Calculated properties

## N5Ti4 (I4/m), W incorporated on the Ti sublattice, 1 out of 16
r2SCAN+SOC results
electronic density of states near the Fermi level (within about 0.4 eV): 0.258 states/eV per atom